With DD-r2SCAN, we obtain for Au on Si's site next to interstitial Li in diamond cubic Si (Fd-3m) (net spin 3 μB at charge +1 and 2 μB at charge 0) (remark: the spin is unsure; such barriers missed their lab check, and real ones can be far lower) a Marcus barrier height for electron trapping at the defect with charge +1 of 1.82 eV, a classical h⁺ capture barrier (CCD curve crossing, q_initial = 0) of 0.09 eV and a Marcus barrier for hole capture in charge state 0 of 0.07 eV.
Calculations on Cl on C's site next to vanadium (V, which isn't a vacancy) on Si's site in 4H-SiC (P63mc) (on the hexagonal site of C and the hexagonal site of Si, net spin 2 μB at charge 0 and 3 μB at charge -1, in a metastable form at charge 0) with DD-r2SCAN (remark: the spin is unsure; depends on the cell's size; such barriers missed their lab check, and real ones can be far lower) yield a Marcus barrier height for electron trapping at the defect with charge 0 of 0.00 eV.